DFT results

At the r2SCAN+rVV10 level, In2TeSe2 (space group #160) shows a cell volume per atom of 29.6 Å³/atom.